Computed values

Formula & Functional & Remark & Result \\
\hline
film of a-Y0.8Al0.2O1.5 on Si & r²SCAN with hybrid band edges & a learned potential made the glass; this method failed its lab check & CBM of Y0.8Al0.2O1.5 relative to Si 2.044 eV; VBM of Si relative to Y0.8Al0.2O1.5 2.935 eV \\
Fe (100) (Im-3m) contact on SrTe (100) (Fm-3m) & r²SCAN+rVV10 with HSE06 band edges & this method failed a lab check: a barrier's change between two metals on one substrate & Schottky barrier Φ_n 0.38 eV; Schottky barrier Φ_p 1.81 eV \\
Fm-3m CoSi2(110) on F-43m YNiSb(110) & r²SCAN+rVV10 with HSE06 band edges & this method failed a lab check: a barrier's change between two metals on one substrate & Schottky barrier Φ_n 0.13 eV; Schottky barrier Φ_p 0.28 eV \\
Pt (111)/ZnAl2O4 (001) & r²SCAN+rVV10 with HSE06 band edges & - & Schottky barrier Φ_n 3.24 eV \\
LaZn5 contact on AlGaN2 (0001) & r²SCAN with HSE06 band edges & this method failed its lab check & Schottky barrier Φ_n 1.80 eV; Schottky barrier Φ_p 2.38 eV \\
AuZn (110) (Pm-3m) contact on YNiBi (110) (F-43m) & r²SCAN+rVV10 with HSE06 band edges & this method failed a lab check: a barrier's change between two metals on one substrate & Schottky barrier Φ_n 0.07 eV; Schottky barrier Φ_p 0.15 eV \\
film of a-Ti0.7Al0.3O1.85 on InGaP2 & r²SCAN with hybrid band edges & a learned potential made the glass; this method failed its lab check & CBM of Ti0.7Al0.3O1.85 relative to InGaP2 0.91 eV; VBM of InGaP2 relative to Ti0.7Al0.3O1.85 2.639 eV \\
Pt (111)/SnO2-terminated BaSnO3 (001) & r²SCAN+rVV10 with HSE06 band edges & - & Schottky barrier Φ_n 0.64 eV \\
film of a-Tm0.7B0.3O1.5 on 4H-SiC & r²SCAN with hybrid band edges & a learned potential made the glass; this method failed a lab check: barrier for electrons; 4f levels left out & CBM of Tm0.7B0.3O1.5 relative to 4H-SiC 1.005 eV \\
Ni (111)/Al2SiO5 (001) & r²SCAN+rVV10 with HSE06 band edges & - & Schottky barrier Φ_n 3.68 eV \\
CuPd (110)/baddeleyite-type HfO2 (−111) & r²SCAN+rVV10 with HSE06 band edges & - & Schottky barrier Φ_n 2.30 eV \\
Rh2Si contact on Si (100), with segregated La & r²SCAN with HSE06 band edges & this method failed its lab check & Schottky barrier Φ_n 0.53 eV; Schottky barrier Φ_p 0.59 eV \\